1. La$_{2}$Cu$_{2}$O$_{2}$TeSe (space group P4mm, tetragonal), negative charge carriers (e⁻): r²SCAN + SOC thermopower S with 1e+18 carriers/cm³ at 900 K -629 μV/K, thermopower S with 1e+19 carriers/cm³ at 900 K -432 μV/K, thermopower S with 1e+20 carriers/cm³ at 900 K -247 μV/K, thermopower S with 1e+21 carriers/cm³ at 900 K -130 μV/K